DFT results

BaGa2SiIn [Fmm2]
functional: r2SCAN
remark: doubtful: it includes the strain energy of another functional's geometry
ΔE_mix vs. I4mm BaGa3In and I4mm BaSi3In: -19.11 meV atom⁻¹